Calculated properties

With r²SCAN, we obtain for TiPt2Zn2 (space group Cmmm) an electronic density of states N(EF) with SO coupling of 0.39 per eV per atom and an E_coh with spin-orbit coupling of 4.22 eV per atom.
With r²SCAN, we obtain for Ni4Ir2Pt3 (space group No. 12) an electronic density of states N(EF) with SO coupling of 1.01 per eV per atom and an E_coh with spin-orbit coupling of 5.19 eV per atom.
Calculations on SrLaSn (space group No. 194) with r²SCAN yield an electronic density of states N(EF) with SO coupling of 0.77 per eV per atom.
With r²SCAN, we obtain for Hf2PdCu3Al2 (space group No. 156) an electronic density of states N(EF) with SO coupling of 0.30 per eV per atom.
Calculations on SrMg2Ir2B (space group No. 123) with r²SCAN yield an electronic density of states N(EF) with SO coupling of 0.47 per eV per atom.
Calculations on Hf2TaAl (space group No. 123) with r²SCAN yield an electronic density of states N(EF) with SO coupling of 0.90 per eV per atom and an E_coh with spin-orbit coupling of 5.97 eV per atom.
With r²SCAN, we obtain for FeIr8 (space group No. 139) an electronic density of states N(EF) with SO coupling of 0.89 per eV per atom and an E_coh with spin-orbit coupling of 6.22 eV per atom.
With r²SCAN, we obtain for Hf2VFeAl2 (space group No. 38) an electronic density of states N(EF) with SO coupling of 0.71 per eV per atom and an E_coh with spin-orbit coupling of 5.09 eV per atom.